cubic Ir (Fm-3m), brittle cleavage along a (111) sheet of Cd solutes occupying Ir lattice sites, Γ_Cd = 3.91 nm⁻² (1 per 4 primitive 2D cells), cell charge q = 0, cleaved between atomic planes spaced by 2.22 Å by DFT-r2SCAN => cleavage stress σ at an opening of 0.25 Å (unrelaxed) 32.2 GPa, cleavage stress σ at an opening of 0.45 Å (unrelaxed) 37.3 GPa, cleavage stress σ at an opening of 0.65 Å (unrelaxed) 34.4 GPa, cleavage stress σ at an opening of 0.9 Å (unrelaxed) 27.2 GPa, cleavage stress σ at an opening of 1.4 Å (unrelaxed) 14.0 GPa, cleavage stress σ at an opening of 2.2 Å (unrelaxed) 4.20 GPa